GaPd2Ca2 (11-1) (C2/c, #15); RPBE; E_ads(H) from RPBE: -0.37 eV
Hg2CdS3 (Cc), (010) surface; RPBE (remark: relaxed again to a volume 9% larger than its try's); E_ads(H) from RPBE: 0.50 eV